Calculated properties

compound & space group & case & functional & nearest-neighbour distance d_NN of Ar (neighbour: In), charge 0 [Å] \\
\hline
zinc-blende InP & F-43m & interstitial Ar & DD-RSH-CAM & 2.73 \\